With DFT-r2SCAN, we obtain for the orthorhombic CrBa2S4 (0 0 1) surface [Pnma, no. 62] a VBM depth below vacuum of 3.91 eV.
Calculations on the orthorhombic BiCs (1 0 1) surface [P2_12_12_1, no. 19] with r2SCAN+rVV10 yield a VBM depth below vacuum of 2.21 eV.
Calculations on the tetragonal GaInCu2S4 (0 0 1) surface [I-42m, no. 121] with DFT-r2SCAN yield a VBM depth below vacuum of 4.96 eV.
With DFT-r2SCAN, we obtain for the trigonal In2SrGe6As2 (10-13) surface [P-3m1, no. 164] a VBM depth below vacuum of 4.26 eV.
Calculations on the (101) surface of BiPaCl8 [Pnma] with r2SCAN+rVV10 yield a VBM depth below vacuum of 8.22 eV.
With DFT-r2SCAN, we obtain for the orthorhombic Cu3BaO4 (0 0 1) surface [Cmmm, no. 65] a VBM depth below vacuum of 2.05 eV.
With DFT-r2SCAN, we obtain for the orthorhombic Fe2BaN2 (0 0 1) surface [Ibam, no. 72] a VBM depth below vacuum of 1.06 eV.
Calculations on the orthorhombic Na2GeS3 (1 0 0) surface [Cmc2_1, no. 36] with DFT-r2SCAN yield a VBM depth below vacuum of 5.19 eV.